Computed values

According to PET-OMat-S (machine-learned potential), MgIn2SeSTe2 in P1, No. 1 has an isotropic shear modulus μ (Hill approximation) of 14.09 GPa, a polycrystalline Young's modulus (Hill) of 35.55 GPa, a Γ-point frequency of the computational cell's topmost phonon branch of 301.8 cm⁻¹, a mixing energy relative to MgIn2Se2Te2 and MgIn2S2Te2 in the C2 structure of 0.148 meV atom⁻¹, a Voigt-Reuss-Hill Poisson ratio ν_VRH of 0.262 and a longitudinal sound velocity vl (polycrystalline) of 3.103 km s⁻¹.
According to PET-MAD-S 1.6 (machine-learned potential), Pd4BiP in Cm, No. 8 has an isotropic shear modulus μ (Hill approximation) of 18.03 GPa, a polycrystalline Young's modulus (Hill) of 51.41 GPa, a Γ-point frequency of the computational cell's topmost phonon branch of 327.4 cm⁻¹, a Voigt-Reuss-Hill Poisson ratio ν_VRH of 0.426, a longitudinal sound velocity vl (polycrystalline) of 3.616 km s⁻¹ and a speed of sound (shear waves, polycrystal) of 1.299 km s⁻¹.